Calculated properties

P4/mmm TiAl(101) on P2/c YTaO4(001) by r²SCAN+rVV10 -> shortest interatomic distance across the interface 1.98 Å, interface dipole (ID) 0.0127 eV
PtSSe/PtSTe heterobilayer by r²SCAN+rVV10 with HSE06 band edges -> conduction band discontinuity ΔEc (positive if higher in PtSSe) -0.0334 eV
rhombohedral RbNdO2 (10-14)/cubic LaAlO3 (110) heterojunction, coincidence cell 3 by r²SCAN+rVV10 with HSE06 band edges (remark: 4f levels left out) -> valence band discontinuity ΔEv (positive if higher in RbNdO2) 0.710 eV, conduction band discontinuity ΔEc (positive if higher in RbNdO2) 0.630 eV
tetragonal CuMnAs (100)/hexagonal Zr2InN (0001) interface by r²SCAN+rVV10 -> work of separation (WoS) 3.34 J m⁻², shortest interatomic distance across the interface 2.64 Å, contact potential difference V_CPD -0.490 eV
cubic NaF (100)/cubic RuSi (100) heterojunction by r²SCAN+rVV10 with HSE06 band edges -> valence band discontinuity ΔEv (positive if higher in NaF) -5.00 eV, conduction band discontinuity ΔEc (positive if higher in NaF) 3.14 eV
cubic GaP (110)/hexagonal GaN (10-10) heterojunction, coincidence cell 2 by r²SCAN+rVV10 with HSE06 band edges -> valence band discontinuity ΔEv (positive if higher in GaP) 1.09 eV, conduction band discontinuity ΔEc (positive if higher in GaP) 0.108 eV
Ga(010) on AlF3(01−12) (rhombohedral trifluoride structure) by r²SCAN+rVV10 -> interface distance d_int 1.54 Å
orthorhombic Si2CN4 (100)/trigonal GeO2 (10-11) heterojunction by r²SCAN+rVV10 with HSE06 band edges -> valence band discontinuity ΔEv (positive if higher in Si2CN4) 2.03 eV, conduction band discontinuity ΔEc (positive if higher in Si2CN4) 2.36 eV